Mn6ZnHgCN [P4/mmm], 2 + 2 superlattice by MACE-MPA-0 (machine-learned potential) -> average volume per atom 12 Å3/atom
Cd2Hg2S3Se [Amm2], 1 + 1 superlattice by DFT (PBE) -> average volume per atom 27 Å3/atom
Mg2PI [R3m, rhombohedral] by WC -> CBM effective mass 0.18 m₀
HfTiMo2CN3 [P3m1, trigonal], 2 + 2 superlattice by DFT-LDA -> theoretical band gap 0.0 eV
NaLiTaNbO6 [R3, rhombohedral], 2 + 2 superlattice by HSE06@PBE -> theoretical band gap 5.2 eV
InS (indium monosulfide), 2D slab by r2SCAN meta-GGA -> ionisation energy 6.7 eV
PtAg2Au2 [P2/c, monoclinic], 2 + 2 superlattice by DFT (PBE) -> theoretical band gap 0.0 eV
Ga3AsSb2 [P3m1, trigonal] by r2SCAN meta-GGA -> formation energy -0.3 eV/atom
ordered Ta0.25Nb0.75N [Pmm2, orthorhombic] by DFT (PBE) -> formation energy -1.1 eV/atom
TaS2 (tantalum disulfide), 2D slab, two layers, turned 180°, S over S by DFT (PBEsol) -> E_vac − EF 6.0 eV
Pt3SnPbTeS [R3m, rhombohedral], 1 + 1 superlattice by MACE-MPA-0 (machine-learned potential) -> average volume per atom 24 Å3/atom
MnS2, sheet by PET-OMat-S (machine-learned potential) (remark: not the ground state; doubtful: it includes the strain energy of another functional's geometry) -> formation energy -0.6 eV/atom
InGaSSe, 2D slab, two layers, parallel, S over a hollow by PET-MAD-S 1.6+D3(BJ) (machine-learned potential) -> interlayer binding energy Eb of the two sheets 0.301 J/m²
Cd3STe2 [Imm2, orthorhombic] by DFT (PBEsol) -> orientationally averaged effective hole mass (harmonic average) 0.144 m₀
ordered GaTe0.5Se0.5, 2D slab, two layers, turned 180°, Se over a hollow by PBE+D3(BJ) (remark: doubtful) -> conduction band minimum below the vacuum level 3.9 eV
KAlF4 [I-4m2] by r2SCAN meta-GGA -> CBM effective mass 0.58 m₀
Ba2AgAuBi2 [P-6m2], 1 + 1 superlattice by revPBE -> electronic density of states near the Fermi level (within about 0.4 eV) 0.104 states/eV per atom
Ni2In-type FeNiGe by DFT (PBE) -> electronic density of states near the Fermi level (within about 0.4 eV) 0.921 states/eV per atom, spin polarisation of the electronic states near the Fermi level -50.66 %, maximum atom-resolved spin moment 2.300 μ_B
KNaTaNbO6 [R3, rhombohedral], 1 + 1 superlattice by BLYP -> CBM effective mass 0.63 m₀
Cu2ScAlO4 [P-3m1], 1 + 1 superlattice by MACE-MPA-0 (machine-learned potential) -> formation energy -2.3 eV/atom
Zn2SnSiO6 [R3, rhombohedral] by DFT (PBEsol) -> theoretical band gap 2.0 eV
B2CTe, 2D slab, two layers, parallel, B over B by rev-vdW-DF2 -> length of lattice vector a 3.071 Å, mean NN distance 1.801 Å, distance between the outermost atomic planes 9.176 Å, center-to-center interlayer distance 6.061 Å
Na2BiSbS3Te [Cm, monoclinic], 3 + 3 superlattice by DFT-LDA -> average volume per atom 24 Å3/atom
PbI2, sheet, two layers, parallel, I over a deeper I by revPBE+D3 -> interlayer binding energy Eb of the two sheets 0.199 J/m²